Computed values

HSE06 predicts that a C vacancy with 3 N in place of 3 Si beside it near the interface of SiO2 on the polar faces of 4H-SiC (interface 1 (SiO2 on the silicon face, (0001), of 4H-SiC), 3.8 Å into the 4H-SiC) (remark: one site in one model; a broken-symmetry spin state) has a net spin moment (charge state +1) of 2 μB and a largest Hirshfeld spin of one atom, on C (charge state +1) of 1.04 μB. HSE06 predicts that tungsten on the boron site in freestanding monolayer h-BN (remark: such sites, shapes and spins missed their lab check) has a net spin moment (charge +2) of 1 μB, a distance from the W atom to its nearest neighbour, N (charge +2) of 1.81 Å, a Bader charge of the W atom (charge +2) of 2.17 e, a net spin moment (charge +1) of 2 μB, a distance from the W atom to its nearest neighbour, N (charge +1) of 1.86 Å and a Bader charge of the W atom (charge +1) of 1.89 e. HSE06 predicts that extra O atom at an interstitial site near the amorphous SiO2/amorphous InGaZnO4 interface (0.4 Å into the amorphous InGaZnO4 from interface 2, bonded to 1 O + 1 Si at charge +1, bonded to 1 Si + 1 Zn at charge -2) (remark: one site in one model; the defect moves or rebonds away from this site) has a net spin moment (charge state -1) of 1 μB, a length of the O atom's shortest bond, to Si (charge state -1) of 1.573 Å, an intrinsic atomic orbital (IAO) charge of the O atom (charge state -1) of -1.08 e and a largest Hirshfeld spin of one atom, on O (charge state -1) of 0.71 μB. HSE06 gives atomic molybdenum adsorbed on suspended monolayer 2H-MoS2 subjected to 4% equibiaxial tension (remark: the same atoms are lower as another defect; such sites, shapes and spins missed their lab check) a net spin moment (charge +1) of 5 μB and a net spin moment (charge -1) of 1 μB. HSE06 gives O vacancy close to the GaN(0001)/Al2O3 interface (3.2 Å from the N-face GaN (000-1) interface (interface 2) into the amorphous Al2O3, bonded to 3 Al) (remark: one site in one model) a net spin moment (charge state +2) of 0.00 μB and a shortest distance across the vacancy, Al-Al (charge state +2) of 4.22 Å.